Compound  Space group  Functional  Remark  Energy relative to the composition-weighted average of Zn5Se2Te3 and Hg5Se2Te3 in their Imm2 forms [meV atom⁻¹]
Hg4ZnSe2Te3  #8  optB88-vdW  doubtful: it includes the strain energy of another functional's geometry  -2.104
Hg3Zn2Se2Te3  #8  r²SCAN  -  7.032